| compound | symmetry | system | theory | mean NN distance [angstrom] | extent of the slab's atomic coordinates along the surface normal [angstrom] | minimum distance between any two atoms [angstrom] |
|---|---|---|---|---|---|---|
| La3P2S | No. 164 | (11-20) surface plane, 10.5 Å film | r²SCAN | 2.896 | 8.432 | 2.830 |